## monolayer WS2, etch step F2(g) → 2 F (together on 1 S) (F2 breaking its F-F bond), 1.39 nm² cell
r2SCAN+rVV10 results
zero-point vibrational energy (ZPVE) contribution to the reaction energy from isolated reactants to product: 0.05 eV

## H abstraction from HCOOH* forming HCOO* and H* on Rh(111) functionalized with 1.9 acac per nm², 1.57 nm² cell, acac: acetylacetonate
harmonic transition-state theory on optB88-vdW//rev-vdW-DF2 results
remark: the same calculation in rev-vdW-DF2 missed its lab check on clean surfaces' barriers; any barrier to entering the layer is left out
log10 of the probability of reaction per impinging gas molecule at 300 °C, provided the layer does not block it: 0.0

## WOF$_4$ adsorbed on (112)-oriented, Si-terminated tetragonal WSi$_2$ after prior adsorption of 12.1 O atoms/nm², surface cell area 1.24 nm²
optB88-vdW//rev-vdW-DF2 results
remark: the same calculation in rev-vdW-DF2 missed its lab check on clean surfaces; the surface itself rearranges; an adsorbed state may be short-lived; it may split as it lands; may include a further rebuilding of the surface
adsorption energy, with more negative values meaning stronger binding: -0.85 eV
ΔE$_{ads}$ relative to the clean surface (positive = weaker adsorption): -0.16 eV

## the aqueous conversion of [CoBr2(H2O)4] (octahedral, quartet) to [CoBr2(H2O)3] (trigonal bipyramidal, quartet), balanced by liquid water
r2SCAN-D4/SMD//B3LYP-D4 with no outer waters results
remark: not checked against measurements
standard-state Gibbs free energy change (25 °C): -3.2 kJ mol⁻¹

## O_i near the a-Al$_2$O$_3$/a-InGa$_3$Zn$_2$O$_8$ interface, interface 1, depth 5.8 Å (a-InGa$_3$Zn$_2$O$_8$), coordinated by 1 O at charge +2 and by 1 Ga, 2 In, 1 Zn at charge -2
TASK results
remark: one site in one model; a metastable level in HSE06; the glass itself may hold the carrier; the defect moves or rebonds away from this site; its depth differs with its charge; the same calculation in HSE06 missed its lab check
0/-1 CTL referenced to the VBM of amorphous InGa$_3$Zn$_2$O$_8$: 0.81 eV
-1/-2 CTL referenced to the VBM of amorphous InGa$_3$Zn$_2$O$_8$: 0.26 eV

## amorphous In-Zn oxide (In:Zn = 5:1), O atom (bonded to 3 In; 3.16 Å from the defect) at interstitial H (charge +1; as a hydroxyl; nearest metals In at 2.6 Å, In at 2.8 Å, In at 2.9 Å, In at 2.9 Å and In at 3.1 Å)
LAK on r2SCAN geometries results
remark: such values missed their lab check; a learned potential made the glass
oxygen-17 quadrupolar coupling C_Q: 4.99 MHz

## non-crystalline In-Zn oxide of metal composition In:Zn = 1:2, O atom (bonded to 3 In and 2 Zn at 2.06 to 2.44 Å), pristine structure from quench run 7
LAK on r2SCAN geometries results
remark: such values missed their lab check; a learned potential made the glass
oxygen-17 quadrupolar coupling C_Q: 1.18 MHz

## aqueous-phase scission of the indium–phosphorus bond in In(OH)$_2$(H$_2$O)-PH$_2$ (a molecular model for InP) by HBr, 3 extra explicit H2O, [preassociated etchant] = 1 M, via initial coordination of the entering group to the metal
B3LYP-D4/C-PCM results
remark: this method missed its lab check; the metal has fewer neighbors than in many solids, so may react far more easily than its film; the metal may hold too few waters; ωB97M-V's barriers on metals are below measured ones
free-energy increase ΔG at 25 °C between the two states identified by ωB97M-V as setting the barrier: 78.6 kJ mol⁻¹

## amorphous In-Ga oxide (In:Ga = 1:2), 24 In atoms, defect-free, quenched sample 3
LAK on r2SCAN geometries results
remark: such values missed their lab check, which had only other elements; a learned potential made the glass
all-site mean magnitude of C_Q (e²qQ/h) for ¹¹⁵In: 223 MHz
mean absolute ¹¹⁵In C_Q of the 9 InO5 sites: 222 MHz
mean absolute ¹¹⁵In C_Q of the 14 InO6 sites: 231 MHz

## titanium nitride in Fm-3m, cleavage through a sheet of Fe on Ti sites in the (100) plane, Fe sheet, 2.79 per nm² or 1 per 4 primitive cells of the plane, charge-balanced cell, separation between atomic planes 2.12 Å apart, outermost atoms Ti and N on either side
r2SCAN results
remark: not checked against measurements
E$_{seg}$ per Fe atom (bulk → relaxed cleavage surface, negative values weaken cohesion): -0.20 eV
relaxed (W$_{sep}$ − W$_{sep}$,pure)/W$_{sep}$,pure: -3.1 %
relaxed work of separation W$_{sep}$ (both surfaces combined): 2.87 J/m2

## InMe3 adsorbed on hydroxylated tetragonal SrTiO3(001), SrO-ended, with 3.3 OH that bridge two Sr and 3.3 lattice OH per nm², undissociated, 0.83 molecules/nm²
r2SCAN+rVV10 results
remark: the real surface's reconstruction is left out; the surface is metastable, as it has a lower form; a bond of the surface opens
deformation energy of the substrate: 0.34 eV
adsorbate contribution to the deformation energy: 0.30 eV
ΔE$_{int}$ of the deformed adsorbate and slab: -2.41 eV
E$_c$^nl contribution to E$_{ads}$: -0.51 eV

## AlN (P63mc) with O on 1.39% of the N sites (6.7×10²⁰ cm⁻³), periodic array of neutral dopants, at the undoped r2SCAN lattice, no spin-orbit coupling
HSE06 on r2SCAN geometries results
remark: not checked against measurements; its carriers are neither clearly free nor bound
rms electron–impurity matrix element times supercell volume at momentum transfer 0.42 Å⁻¹, 0.50 eV from the band edge: 290 eV Å³

## alpha-gallium nitride, B substituting for Ga paired with Mn substituting for Ga, spin-2 center in the 0 charge state, symmetry close to C1
HSE06 results
total boron spin population: 0.01 electrons
total gallium spin population: 0.09 electrons
total manganese spin population: 3.85 electrons
total nitrogen spin population: 0.05 electrons

## reaction TiCpCl3* → TiCl3* + (Cp)* on Si-terminated C54-TiSi2(111) precovered with 17.6 Ti per nm², surface cell area 1.36 nm²
harmonic transition-state theory on rev-vdW-DF2 results
remark: this method missed its lab check on clean surfaces' barriers; the program warned about an electronic state; an adsorbed state may be short-lived; it may split as it lands; DFT didn't follow the whole path; may be too fast, as any rise to the separated fragments isn't counted
log₁₀ of the forward rate constant k$_f$ (s⁻¹) at 200 °C: 6.1
log₁₀ of the forward rate constant k$_f$ (s⁻¹) at 300 °C: 7.3
log₁₀ of the forward rate constant k$_f$ (s⁻¹) at 400 °C: 8.2

## initially clean W(110) with 3.5 F atoms added per nm², recoil ejection of WF from the surface, outward-normal kick to the whole WF group incl. shared ligands, 10 W-W and 1 F-W bonds to the surface, W 1.57 Å below the highest atom, 0.85 nm² cell, 0 K, single trajectory at 11.69 eV recoil
r2SCAN molecular dynamics results
force on WF at 16.15 fs (positive back toward the surface): 3.53 eV/Å
force on WF at 33.42 fs (positive back toward the surface): 3.24 eV/Å
force on WF at 49.95 fs (positive back toward the surface): 4.19 eV/Å
force on WF at 72.26 fs (positive back toward the surface): 3.73 eV/Å
force on WF at 96.81 fs (positive back toward the surface): 3.25 eV/Å
force on WF at 131.26 fs (positive back toward the surface): 2.28 eV/Å

## platinum in Fm-3m, B step (close-packed, with a triangular microfacet) on the (111) surface, not reconstructed, height of one monolayer
PBEsol results
remark: the same calculation in r2SCAN+rVV10 missed its lab check
formation energy per unit step length extrapolated to the non-interacting step limit from terrace widths between 5.6 and 15.2 Å: 97.9 meV/Å

## quartz (silica) in P3$_2$21, Al substituting for Si paired with S substituting for O, charge +2, spin 1/2, about C1 symmetry, nucleus: O with 2 Si at 1.59 to 1.64 Å, 3.05 Å from the atom with the most spin
HSE06 results
isotropic ¹⁷O hyperfine constant A$_{iso}$: -7.54 MHz
electron–nuclear dipolar coupling constant T for ¹⁷O (A∥ = A$_{iso}$ + 2T): -1.99 MHz
electric quadrupole interaction constant eQV_zz/h of O-17: -5.86 MHz
EFG asymmetry parameter η: 0.25
∫(ρ↑ − ρ↓) dV over the atom's Voronoi cell: 0.013 electrons
site-projected net spin of s character (PAW sphere): 0.001 electrons

## first transition state in the aqueous oxidation of the Si-C bond of Si(OSiH3)2(OH)-CH3 (a cluster model of a low-k organosilicate) by peracetic acid, 3 further explicit waters, etchant at 1 mol/L, multistep oxidation; at this point: Si-O forms and 3 H transfers
ωB97M-V/SMD//B3LYP-D4 results
WBI of the Si–C bond to the leaving group: 0.77
central Si atomic charge (IAO): 1.76 e
IAO atomic charge on the departing C atom: -0.92 e
Wiberg bond index of the forming Si–O bond: 0.39

## amorphous SiOₓ with x = 1.75 (modelled as Si40O70), reaction Si-Si + HCl → Si-Cl + H-Si of one molecule with one Si-Si bond, at one 2.35 Å bond picked for a low transition state, with the attacked Si bonded to 3 O and 1 Si, and the leaving Si to 3 O and 1 Si at angles of 102°, 103° and 132° to the bond
PBE0-D3(BJ) on r2SCAN+rVV10 geometries results
remark: the glass is a bond-switching model
calculated gamma-point energy gap of the simulation cell before exposure to the molecule: 6.37 eV
calculated E$_g$ (supercell, Γ, pre-reaction complex): 6.36 eV
calculated zone-center band gap of the reacted supercell: 6.42 eV

## 4H-silicon carbide, As substituting for Si paired with S substituting for C, 4H polytype, charge +1, on the Si site with 4 C at 1.89 to 1.90 Å and the C site with 4 Si at 1.88 to 1.90 Å, atom: S with 3 Si at 2.14 Å and 1 As at 2.67 Å, part of the defect
r2SCAN ΔSCF results
remark: such values missed their lab check, which had only other elements
S 2p core-level binding energy shift relative to substitutional S on the C site in charge state +2: -1.24 eV
S 2p BE shift due to initial-state effects, relative to the S-on-C defect at q = +2: -1.27 eV
final-state contribution to the S 2p core-level shift relative to S on the C site in charge state +2: 0.03 eV

## cristobalite-like germanium diselenide in I-42d, Nb substituting for Ge
r2SCAN+rVV10 with HSE06 band edges results
remark: this method missed its lab check on levels
ZPL position for electron capture by a center of charge +1: 1.50 eV
d$_{FC}$ (electron capture, initial charge state +1): 0.15 eV
average vibrational quantum for electron capture by a centre of charge +1: 27 meV
lower-bound estimate of the Huang–Rhys parameter S for electron trapping in charge state +1: 5.7
classical CC-diagram barrier to nonradiative electron trapping by a defect of charge +1: 2.96 eV
FWHM at room temperature of the luminescence from electron capture by a centre of charge +1: 0.22 eV

## formation of Mo(NH$_3$)(PF$_3$)$_4$* and PF$_3$* from Mo(NH$_3$)(PF$_3$)$_5$* on the Mo/N-terminated (001) facet of β-phase Mo$_2$N
r2SCAN+rVV10//rev-vdW-DF2 results
remark: the same calculation in rev-vdW-DF2 missed its lab check; may include the slab's own magnetism; a lower path, on which other bonds change too, may exist; only an estimate, as no saddle converged
transition-state energy relative to the adsorbed reactant: 1.22 eV

## freestanding (001)-oriented Hf$_{0.5}$Zr$_{0.5}$O$_2$ thin film 6 cation layers thick, cut from the ferroelectric orthorhombic Pca2_1 phase, polar c axis, alternate Hf and Zr layers, 1 × 2 in-plane cell, OH⁻/H⁺ passivation (2 of each, OH⁻ on the positive face, H⁺ on the negative face), 2 In-for-Hf substitution and 1 O vacancy per 53 Å² cell, dopants in the middle of the film
PBEsol on r2SCAN+rVV10 geometries results
remark: not checked against measurements; includes a rearrangement of a face; sensitive to the arrangement of H; its sign can depend on which middle layer the dopants took
change in vacuum-level discontinuity on dopant incorporation (surface with positive polarization charge minus surface with negative polarization charge): -1.19 eV

## niobium monocarbide in Fm-3m, Y substituting for Nb
RPBE on r2SCAN geometries results
remark: not checked against measurements; the ideal crystal is unstable in this method
heat of solution of yttrium (references: bulk Y and bulk Nb): 0.82 eV